First-principles data

HSE06 ΔSCF on r²SCAN+rVV10 geometries gives a surface Hf atom (bonded to 5 O, and to Cl of the adsorbate; 0.6 Å below the adsorbate-free surface's top heavy atom) beside intact adsorbed ZrCl4 on clean (001)-oriented monoclinic HfO2 surface (coverage = 0.95/nm2) (remark: its lab check passed, but had no case like this; the surface is metastable, as it has a lower form; partly dissociated, with a bond stretched by over 18%; a bond of the surface opens; less sure for a transition metal in a compound) a binding energy offset of the hafnium 4f7/2 photoemission peak from the substrate's own peak of 0.23 eV.